We ran LAK on r²SCAN geometries on an O atom (neighbours Zn at 1.86 Å (which has 4 O), Zn at 1.87 Å (3 O), Zn at 1.95 Å (4 O); 2.81 Å from the defect) at an O vacancy holding two H (charge 0; as two H on metals; the missing O was bonded to 4 Zn; nearest metals Zn at 1.7 Å, Zn at 1.8 Å, Zn at 2.8 Å, Zn at 2.9 Å and Zn at 3.7 Å) in a-GaZnO (Ga:Zn = 1:5) (remark: such values missed their lab check; a learned potential made the glass) and found that its quadrupole coupling C_Q of ¹⁷O is 3.80 MHz and its field-gradient asymmetry η is 0.57. We ran r²SCAN on an H atom (of a hydroxyl; nearest O at 0.976 and 1.93 Å; its O has In at 2.22 Å (which has 6 O), In at 2.25 Å (6 O), Zn at 2.32 Å (5 O)) at interstitial H (charge +1; as a hydroxyl; nearest metals Zn at 2.3 Å, In at 2.7 Å, In at 2.7 Å, In at 2.8 Å and Zn at 3.0 Å) in a-InGaZnO4 model prepared by cooling at 3 K/ps (remark: such values missed their lab check, which had only other elements; a learned potential made the glass) and found that its quadrupole coupling C_Q of ²H is 0.267 MHz and its field-gradient asymmetry η is 0.01. We ran optB86b-vdW on r²SCAN geometries on Mo migration by the interstitial mechanism in TiB2 [P6/mmm] (remark: not checked against measurements; may not be converged with the cell's size) and found that its solution energy at the highest saddle (against bulk Mo) is 13.33 eV. When the Σ3 (111)[1-10] symmetric tilt grain boundary in bcc Mo is calculated with GGA-PBEsol (remark: not checked against measurements), the work of separation is 4.73 J/m².